First-principles data

| Formula | Symmetry | Functional | ΔE(VB1–VB2) [eV] |
|---|---|---|---|
| BaILaO2 | P21/m | r2SCAN+rVV10 | 0.05 |